Computed values

According to optB86b-vdW, PdCuSn (space group I4/mmm) has a mean density of states in a window of roughly ±0.2 eV centred on EF of 0.366 states/eV per atom.